Cu$_6$B$_2$C$_3$O$_3$ (space group Pmm2)
functional: MACE-MPA-0 (machine-learned potential)
remark: without LO-TO splitting
highest zone-center phonon frequency: 1641 cm-1

Ga$_2$NP (space group P$\bar{6}$m2)
functional: rVV10
remark: doubtful
density of states within about 0.2 eV of the Fermi level: 0.095 states/eV per atom

simple cubic Si, pressurized to 5 GPa
functional: PW91
computed band gap: 0.00 eV
expt.: Si (diamond structure, Fd-3m) at ambient pressure: band gap = 1.12 eV

Ce$_2$SrPbO$_6$ (space group R3), -3% isotropic strain within the (11$\bar{2}$0) plane
functional: DFT (PBEsol)
lattice constant c: 14.57 Å
density: 7.151 g/cm³
mean distance to the nearest neighbour: 2.260 Å
shortest distance from Ce to its first shell of neighbours: 2.175 Å
longest distance from Ce to its first shell of neighbours: 2.284 Å
strain normal to the (11-20) plane: 2.803 %